At the ωB97X-D3(BJ) level, the gas-phase reaction Rh(C₂H₄)(acac) + GeH₄ → RhH(C₂H₄)(GeH₃)(acac) (acac: acetylacetonate) (remark: the bond is only partly broken in the product) shows a Ge–H distance in the product (broken bond) of 1.90 Å, a BO_Mayer(Ge–H) of the broken bond in the product of 0.30, a r(Rh–Ge) for the bond formed in the product of 2.38 Å, a Mayer bond order between the newly bonded Rh and Ge atoms in the product of 0.79, a r(Rh–H) for the bond formed in the product of 1.57 Å and a Mayer bond order between the newly bonded Rh and H atoms in the product of 0.67.